compound	space group	system	functional	remark	result
Ni<sub>5</sub>SnGe	P4/mmm	Sb<sub>Ge</sub> defect, on 1 of 4 sublattice sites	optB88-vdW	-	substitution energy 0.68 eV
MgCdSTe	Pmc2<sub>1</sub>	-	DFT-PBEsol	-	volume 28.3 Å³ per atom
(111) PdIn<sub>2</sub> surface	Fm-3m	18.3 Å slab	r²SCAN+D3(BJ)	-	computed energy gap 0.00 eV
(11-20) CsY<sub>2</sub>TlSe<sub>4</sub> surface	P-6m2	6.2 Å slab	HSEsol	-	computed energy gap 2.29 eV
Co<sub>2</sub>N	Pbcn	neutral Co<sub>N</sub> defect, 24-atom supercell	DFT-PBEsol	-	average displacement of first-nearest-neighbor atoms away from the defect site 0.244 Å; maximum atomic displacement in the host lattice 0.699 Å
InGaB<sub>3</sub>Sb<sub>5</sub>	Cm	-	PET-MAD-S 1.6 (machine-learned potential)	-	polycrystalline transverse sound velocity 2.795 km/s; Debye temperature (elastic) 325.8 K
MgZrZn2	Fm-3m	(110) surface, 20.7 Å film	DFT-HSE06	-	computed energy gap 0.00 eV
(0001) Co<sub>2</sub>Ga<sub>2</sub>Sn surface	P-3m1	9.7 Å slab	DFT (LDA)	-	density of electronic states g(E) within roughly 0.2 eV on either side of the Fermi level 0.750 states/eV per atom
Cs<sub>2</sub>Sr<sub>2</sub>AsBi	P4mm	Te<sub>Bi</sub> defect, on 1 of 4 sublattice sites	DFT-r2SCAN	-	substitution energy -0.61 eV
NiFe<sub>2</sub>Se<sub>4</sub>	C2/m	-	BEEF-vdW	-	density of electronic states g(E) within roughly 0.2 eV on either side of the Fermi level 0.836 states/eV per atom; spin polarisation in the vicinity of the Fermi level -18.85 %; maximum local spin moment 2.318 μ_B
(010) ordered PbS<sub>0.75</sub>Se<sub>0.25</sub> surface	P2<sub>1</sub>/m	10.5 Å slab	BLYP	-	VBM depth below vacuum 4.37 eV
ScNb2B4	Immm	-	N12	-	density of electronic states g(E) within roughly 0.2 eV on either side of the Fermi level 0.240 states/eV per atom
Ag<sub>2</sub>Ga<sub>2</sub>SSe<sub>3</sub>	P1	-	DFT (LDA)	-	density of electronic states g(E) within roughly 0.4 eV on either side of the Fermi level 0.172 states/eV per atom
anticotunnite Mg<sub>2</sub>Si	-	-	DFT-r2SCAN	-	lattice parameter a 7.001 Å; lattice constant b 4.194 Å; unit-cell parameter c 7.990 Å
TaPd5Zn4	P4/mmm	-	vdW-DF2	-	density of electronic states g(E) within roughly 0.2 eV on either side of the Fermi level 0.336 states/eV per atom
HfTi<sub>2</sub>SnS<sub>8</sub>	P2/m	neutral Hf<sub>i</sub> defect, 24-atom simulation cell, with respect to the elemental phases	vdW-DF	doubtful: it includes the strain energy of another functional's geometry	ΔE<sub>f</sub> -2.63 eV
Ta3WO6	R3	Nb substituting for Ta (site 3 of 3), 1 in 12	r²SCAN+D3(BJ)	-	substitution energy -1.01 eV
CdSnAsSb	R3m	-	r²SCAN+SOC	-	density of electronic states g(E) within roughly 0.4 eV on either side of the Fermi level 0.076 states/eV per atom
CdZnSi<sub>2</sub>As<sub>4</sub>	I-4	-	DFT (LDA)	-	electron band mass 0.05 m_e
Ca<sub>3</sub>Ir<sub>2</sub>B	C2/c	-	DFT-HSE06	-	density of electronic states g(E) within roughly 0.4 eV on either side of the Fermi level 0.364 states/eV per atom
SrVSi<sub>2</sub>O<sub>7</sub>	Cmcm	-	DFT-PBEsol	-	computed energy separation between the highest filled and lowest empty states 1.143 eV
H<sub>6</sub>AsNO<sub>4</sub>	I-42d	W<sub>As</sub> defect, on 1 of 4 sublattice sites	revM11	doubtful	computed widest DOS gap near the Fermi level E<sub>F</sub> 6.388 eV
Nb<sub>3</sub>Mo<sub>5</sub>CN<sub>7</sub>	Pm	neutral Nb<sub>Mo</sub> defect (site 2 of 5), 32-atom supercell	DFT-PBEsol	-	density of electronic states g(E) within roughly 0.4 eV on either side of the Fermi level 0.294 states/eV per atom
V4C3Si	P63/mmc	Ta substituting for V (6-fold site), 12.5% Ta	DFT-HSE06	-	density of electronic states g(E) within roughly 0.4 eV on either side of the Fermi level 0.442 states/eV per atom
(010) TeO<sub>2</sub> surface	Fdd2	13.2 Å slab	DFT-PBEsol	-	VBM depth below vacuum 6.05 eV
(110) β-NaBH<sub>4</sub> surface	P4<sub>2</sub>/nmc	9.0 Å slab	BEEF-vdW	-	computed energy gap 5.90 eV
(100) La<sub>2</sub>Ni<sub>4</sub>P<sub>3</sub> surface	I-4m2	5.9 Å slab	r²SCAN+rVV10	-	γ<sub>surf</sub> 1.74 J m-2
Nb<sub>5</sub>V<sub>2</sub>CN<sub>6</sub>	P3m1	-	DFT-r2SCAN	-	lattice parameter a 2.916 Å; unit-cell parameter c 19.63 Å
MgCo<sub>6</sub>SbAs<sub>3</sub>	P-6m2	neutral Sb<sub>Co</sub> defect (4-fold site), 33-atom supercell	r²SCAN+rVV10	-	density of electronic states g(E) within roughly 0.4 eV on either side of the Fermi level 0.508 states/eV per atom; spin polarisation in the vicinity of the Fermi level -3.71 %; net spin magnetic moment per cell 11.86 μ_B; maximum local spin moment 1.446 μ_B
Cu<sub>2</sub>PtNiAl<sub>4</sub>	P4/mmm	-	MACE-MPA-0 (machine-learned potential)	-	arithmetic mean of the Voigt and Reuss shear moduli 35.73 GPa; E<sub>VRH</sub> 99.65 GPa; elastic constant C<sub>11</sub> 171.5 GPa; elastic constant C<sub>12</sub> 157.7 GPa; elastic constant C<sub>13</sub> 149.9 GPa; elastic constant C<sub>33</sub> 162.0 GPa
Hf<sub>2</sub>PSe<sub>2</sub>	R-3m	isolated sheet, layer number N = 1	optB86b-vdW	doubtful	workfunction 5.24 eV
AuEuGeZn$_{2}$	Fmm2	-	PBEsol+SOC	-	magnetization M 1.35 Bohr magnetons per atom